{"compound": "AlInSe3", "space_group": "R3m", "system": "freestanding sheet, 1-layer", "method": "DFT (LDA)", "cleavage energy [J m-2]": 0.22}